{"formula": "ruthenium deposition on the (10-11) face of ruthenium by thermal ALD with successive exposures to Ru(2,4-dimethylpentadienyl)(EtCp) and HCOOH", "case": "doses: 10 Pa for 2 s then 100 Pa for 10 s, with 5 s purges, dmpd: 2,4-dimethylpentadienyl", "xc": "a mean-field microkinetic model on rev-vdW-DF2 (worse than guessing on published processes)", "remark": "this model missed its lab check; the model has no sink for the precursor's carbon, so any that stays limits growth; no growth of Ru, with solid C favoured; that may be false, as this functional puts deposition too far uphill", "net Ru growth per cycle (100 °C) [atoms/nm²]": 0.00, "net Ru growth per cycle (200 °C) [atoms/nm²]": 0.00}